DFT results

With transition-state theory on r²SCAN+rVV10 (no better than guessing on published processes), we obtain for the initial uptake of bis(ethylcyclopentadienyl)ruthenium after the inhibitor 3-hexyne (100 Pa; a full layer wherever it stays) on bare Ru(0001) versus hydroxylated monoclinic ZrO2(-111), with 4.5 bridging OH per nm² (precursor at 10 Pa) (remark: this method missed its lab check on sticking probabilities; first steps on ideal surfaces, not a film's selectivity; this approach missed its lab check on selectivity; uptake on Ru(0001) is rough; uptake on ZrO2 is rough) a lg of the substrate-to-substrate uptake rate ratio, Ru(0001) divided by ZrO2, T = 150 °C of -1.0, a lg of the substrate-to-substrate uptake rate ratio, Ru(0001) divided by ZrO2, T = 250 °C of -0.7 and a lg of the substrate-to-substrate uptake rate ratio, Ru(0001) divided by ZrO2, T = 350 °C of -0.6.
Calculations on the gas-phase reaction TeMe(OtBu) → TeMe + OtBu with a collision-limit estimate on PBE0-D3(BJ) (remark: not checked against measurements; spin-orbit coupling is treated only roughly) yield a common logarithm of an upper bound on the high-pressure-limit rate constant in s⁻¹ at 200 °C of -4.1, a common logarithm of an upper bound on the high-pressure-limit rate constant in s⁻¹ at 300 °C of -0.1 and a common logarithm of an upper bound on the high-pressure-limit rate constant in s⁻¹ at 400 °C of 2.7.
With r²SCAN, we obtain for a Ga atom (bonded to 4 O; 3.59 Å from the defect) at an O vacancy holding two H (charge 0; as two H on metals; the missing O was bonded to 2 Ga and 1 Zn; nearest metals Ga at 1.9 Å, Zn at 1.9 Å, Ga at 2.2 Å, Ga at 2.8 Å and In at 3.6 Å) in In-Ga-Zn oxide (amorphous, 2:1:1 metal atomic ratio) (remark: such values missed their lab check; a learned potential made the glass; includes a lasting rearrangement of the glass; the sign means little, as η is near 1) a ⁷¹Ga quadrupole coupling constant (C_Q) of 22.5 MHz and an EFG tensor asymmetry of 0.91.
Calculations on a Zn atom (bonded to 4 O; to 5 O without the defect; 2.92 Å from the defect) at interstitial H (charge -1; as a hydroxyl; nearest metals Ga at 2.6 Å, In at 2.7 Å, In at 2.8 Å, In at 2.9 Å and Zn at 2.9 Å) in In-Ga-Zn oxide (amorphous, 1:4:1 metal atomic ratio) with r²SCAN (remark: such values missed their lab check; a learned potential made the glass; metals trap two of the electrons, and in HSE06 such forms are almost never as stable as charge +1; includes a lasting rearrangement of the glass) yield a nuclear quadrupole coupling constant C_Q of ⁶⁷Zn of 21.3 MHz and an EFG tensor asymmetry of 0.22.
With r²SCAN-D4//ωB97X-D3(BJ), we obtain for the gas-phase dissociative electron attachment e⁻ + TaHCl4 → TaHCl3⁻ + Cl (remark: not checked against measurements) a minimum energy thermochemically required for the reaction at 0 K of 2.55 eV.
Calculations on iridium replacing indium in zinc-blende InAs with DD-RSH-CAM yield a minimum Ir–As interatomic distance in charge state +2 of 2.37 Å, an iridium displacement from the lattice site in the +2 charge state of 0.06 Å, a minimum Ir–As interatomic distance in charge state +1 of 2.39 Å, an iridium displacement from the lattice site in the +1 charge state of 0.02 Å, a minimum Ir–As interatomic distance in charge state 0 of 2.38 Å and an iridium displacement from the lattice site in the 0 charge state of 0.19 Å.
With LDA, we obtain for rutile TiO2 with 1 Ti replaced by B and 1 by Ta in a supercell of 8 formula units (lowest arrangement found, stress-free, space group P1, the ideal rutile cell's axes a ≤ b) (remark: not checked against measurements; the cell is polar, so this may be a frozen ferroelectric's response; undoped rutile TiO2 comes out much too soft; includes local shifts around the defects) an ionic polarization calculated from formal charges of 28.1 μC/cm².
Calculations on Ir-for-W substitution in amorphous W2N (mean over sites) with r²SCAN (remark: a learned potential made the glass) yield a q_Bader(Ir) of -1.10 e, an atomic volume of Ir from Bader analysis of 18.9 Å^3, a μ(Ir) of 0.0 Bohr magnetons and a NN distance around Ir of 2.42 Å.
With r²SCAN+rVV10//rev-vdW-DF2, we obtain for the reaction HCOOH* → COOH* + H* on Mo(110) precovered with 5.3 Br per nm² (1.12 nm² cell) (remark: the same calculation in rev-vdW-DF2 missed its lab check on clean surfaces' barriers; the barrier may be too high, as the path starts above the reactants' lowest state; the layer rearranges into a higher form than its reference, and a lower one may exist; any barrier to entering the layer is left out) a transition-state energy referenced to the vapour-phase reactant of -0.83 eV.
With HSE06, we obtain for a chromium interstitial defect in w-InN (remark: this charge state isn't settled) a minimum Cr–N interatomic distance in charge state +3 of 1.95 Å.
Calculations on an O atom (bonded to 1 Si at 1.65 Å and 1 Al at 1.93 Å with an angle of 124°; 0.9 Å into the amorphous Al2O3 from the interface at the Si face (0001) of 4H-SiC) in a stack of Al2O3 on a 4H-SiC(0001) substrate with PBEsol ΔSCF on HSE06 geometries (remark: atoms' shifts narrowly missed their lab check; one small model of the interface) yield a ΔE_B(O 1s) referenced to the average line position inside the a-Al2O3 layer of -1.43 eV, an initial-state contribution to the O 1s core-level shift relative to the mean line inside the amorphous Al2O3 of -0.80 eV and a final-state contribution to the O 1s core-level shift relative to the mean line inside the amorphous Al2O3 of -0.63 eV.
With r²SCAN+rVV10//rev-vdW-DF2, we obtain for the surface step CH3C(O)NCH2* + O* → CH3C(O)NCH* + OH* on the (111) face of nickel (remark: the same calculation in rev-vdW-DF2 missed its lab check) an E_act vs. separately adsorbed reactants of 1.34 eV.
Calculations on the gas-phase dissociative ionization e⁻ + GeMeCl2 → GeCl2 + CH3⁺ + 2 e⁻ with B2GP-PLYP-D3(BJ)//ωB97X-D3(BJ) (remark: not checked against measurements) yield a minimum energy thermochemically required for the reaction at 0 K of 11.01 eV.
With DD-RSH-CAM, we obtain for As on Ge's site in cristobalite-like GeSe2 (space group I-42d) (remark: a charge may not be stable; this method missed its lab check on levels) a luminescence band width at 300 K for capture of a hole by the defect with charge 0 of 0.45 eV.
With PBEsol, we obtain for F interstitial solute at the (110) TB in MnP-type NiSi (one solute atom per 0.68 nm²) (remark: not checked against measurements; the fracture surfaces are metastable) an effect of solute on work of separation, per solute atom, Rice-Wang (positive = cohesion-enhancing, negative = embrittling), without solute rearrangement to other surface sites of -3.62 eV.
Calculations on technetium replacing silicon in alpha-quartz SiO2 (space group P3_221) (in its lowest form at each charge) with r²SCAN (remark: the spin is unsure; not checked against measurements) yield a relaxation volume in charge state 0 of 11.6 Å^3.
With scalar-relativistic Hartree-Fock, we obtain for a two-atom system of uncharged Rh and Hf in free space (lowest electronic state found, relative to the separate atoms) (remark: not checked against measurements; lacks spin-orbit coupling, which matters here) an interatomic potential energy U(r) at r = 1.1 Å of 131.8 eV, an interatomic potential energy U(r) at r = 1.2 Å of 79.89 eV, an interatomic potential energy U(r) at r = 1.3 Å of 48.23 eV, an interatomic potential energy U(r) at r = 1.4 Å of 28.82 eV, an interatomic potential energy U(r) at r = 1.5 Å of 16.72 eV and an interatomic potential energy U(r) at r = 1.6 Å of 9.419 eV.
Calculations on a free-standing (0001) nanofilm (thickness 1.07 nm) of hexagonal Ru (space group P6_3/mmc) (5 atomic layers) with RPBE on rescaled r²SCAN geometries yield a DOS at E_F of 1.24 states/(eV atom).
With PBEsol, we obtain for Li-Ti co-doped wurtzite GaN with 12.5% Li and 25% Ti on the cation sites (stress-free, one quasi-random Ga30Ti12Li6N48 cell, single domain) (remark: the same calculation in r2SCAN+rVV10 missed its lab check) a d31 piezoelectric coefficient of -3.5 pm/V and a d15 piezoelectric coefficient of -2.1 pm/V.
Calculations on LuSi (space group Cmcm) (stoichiometric crystal) with RPBE + transition-state theory with r²SCAN vibrations (remark: the same calculation in r2SCAN missed its lab check on diffusion in compounds; a lower path may exist) yield an E_a(D_f.u., ∥ a, 300 °C) for net transport of whole formula units, non-tracer of 4.47 eV, a lg(D_∥a/(cm²/s)) for net, non-tracer transport of complete formula units, T = 100 °C of -59.8, a lg(D_∥a/(cm²/s)) for net, non-tracer transport of complete formula units, T = 300 °C of -38.7 and a lg(D_∥a/(cm²/s)) for net, non-tracer transport of complete formula units, T = 400 °C of -32.8.
With HISS, we obtain for V_O close to the interface in SiO2/Si(001) model 3 (5.6 Å into the amorphous SiO2 from interface 1, at a site bonded to 2 Si) (remark: one site in one model; a metastable level in HSE06; not converged with the cell's size; the same calculation in HSE06 missed its lab check) an E_t − E_v (+2/+1), Si of 0.22 eV.
Calculations on the gas-phase reaction Si(NiPr2)(OMe)3 → Si(OMe)3 + NiPr2 with r²SCAN-D4//PBE0-D3(BJ) (remark: not checked against measurements) yield an enthalpy of bond dissociation at 298 K of 382.9 kJ/mol.
With r²SCAN+rVV10, we obtain for H2O adsorbed on a full inhibitor layer of (dimethylamino)trimethylsilane (bound by SiMe3(NMe2) + H* → SiC3H9* + C2H7N; 3.0 per nm²) on hydroxylated monoclinic ZrO2(-111) with 4.5 bridging OH nm⁻² (1.33 nm² cell) (remark: this method missed its lab check on layers' densities and losses) an adsorption energy of the intact molecule, negative when bound of -0.89 eV.
Calculations on an O atom (bonded to 3 Ga at 1.90 to 1.95 Å) in amorphous-phase Ga2O3 (defect-free, quenched sample 3) with LAK on r²SCAN geometries (remark: such values missed their lab check; a learned potential made the glass) yield a ¹⁷O quadrupolar coupling constant C_Q of 5.41 MHz.
With transition-state theory on rev-vdW-DF2//r²SCAN+rVV10, we obtain for the reaction [C2H3O2]* + MoO2Cl2 → Cl* + [C2H3O2]MoO2Cl* at a full inhibitor layer of acetic acid (bound by AcOH + OH* → C2H3O2* + H2O; 5.4 per nm²), less one molecule per cell, on amorphous Al2O3 with 7.2 OH per nm² (1.11 nm² cell, gas at 10 Pa) (remark: not checked against measurements; one patch of a glass that a learned potential made; the product can fall back, so it assumes a further step that takes 1 s; the reference layer relaxed to a lower form; the slab has a lower form; with estimated vibrations) a log10 of the net turnover frequency in s⁻¹ at 250 °C, neglecting competing reactions of -14.4, a log10 of the net turnover frequency in s⁻¹ at 400 °C, neglecting competing reactions of -14.3 and a log10 of the net turnover frequency in s⁻¹ at 550 °C, neglecting competing reactions of -14.2.
With harmonic transition-state theory on RPBE//rev-vdW-DF2, we obtain for the reaction Al(CH3)2(Cp)* → Al(CH3)(Cp)* + CH3* on Al/Rh-terminated RhAl(110) a decadic logarithm of the forward rate coefficient in s⁻¹ at 200 °C of 11.3, a decadic logarithm of the forward rate coefficient in s⁻¹ at 300 °C of 11.6, a decadic logarithm of the forward rate coefficient in s⁻¹ at 400 °C of 11.8, a common logarithm of the rate constant of the back reaction in s⁻¹ per site, at 300 °C and unit coverages of 8.9 and a log10 of the reactive uptake coefficient per gas-surface collision at T = 300 °C of -4.6.
Calculations on N on Si's site in beta-Si3N4 (space group P63/m) (charge -1, C1 symmetry, local vibrational mode: the 2nd highest of 2 found about its light atoms, mostly of atoms other than the defect's N, in a phonon gap) with r²SCAN (remark: its lab check passed, but had no case like this; the defect has a further local mode, which wasn't calculated) yield a harmonic wavenumber of 801 cm^-1, a harmonic frequency ω with nitrogen-15 substituted for the defect's nitrogen-14 atom of 799 cm^-1 and a harmonic frequency with ¹⁵N substituted for ¹⁴N at an N site 1.37 Å from the defect N atom of 789 cm^-1.
With r²SCAN + Kubo-Greenwood on PBEsol geometries, we obtain for randomly distributed Co_Al substitutional defects in cubic intermetallic CoAl (space group Pm-3m) (6.1 per 100 lattice sites, or 12% of the Al sites, begun with parallel moments, atoms at rest, averaged over directions, two spin channels in parallel) (remark: not checked against measurements; spin mixing could raise it; this functional tends to overestimate metals' moments) a residual (zero-temperature) resistivity of 89.6 μΩ-cm and a residual electrical resistivity normalized by defect concentration of 15 μΩ cm per % of sites.
With RPBE//r²SCAN+rVV10, we obtain for the ligand transfer F* + GeCl4 → Cl* + GeFCl3, which hands Cl to a top Al atom (originally bonded to 6 F) on (01-12) surface of α-AlF3 at its hexacoordinate site (1.92 nm² cell) (remark: not checked against measurements) an adsorption energy before reaction (negative if bound) of 0.33 eV, a ΔE_rxn (separated reactants → separated products) of 0.51 eV, a ΔE_rxn (separated reactants → adsorbed products, before desorption) of 0.34 eV and a ΔE_des of the gaseous product of 0.17 eV.
With HISS, we obtain for interstitial H in amorphous In-Ga-Zn oxide (In:Ga:Zn = 10:1:1) (mean over sites) (remark: a learned potential made the glass; not checked against measurements; some of its traps are shallow in r2SCAN, and may ionise in a larger cell) a reaction energy ΔE for converting the hydride to OH beside two trapped electrons in the -1 charge state of -0.16 eV.
Calculations on a Ga atom (bonded to 4 O at 1.83 to 1.88 Å) in In-Ga-Zn oxide (amorphous, 1:3:6 metal atomic ratio) (defect-free, quenched sample 1) with LAK on r²SCAN geometries (remark: such values missed their lab check; a learned potential made the glass) yield a ⁷¹Ga quadrupole coupling constant (C_Q) of 18.6 MHz.
Calculations on O impurity at the Σ9 (221)[1-10] symmetric tilt grain boundary in face-centered cubic Ir (one solute atom per 0.89 nm²) with PBEsol (remark: the same calculation in r2SCAN missed its lab check) yield an impurity segregation energy from substitutional solution in bulk iridium, energetically most favourable site (negative if bound) of -0.98 eV.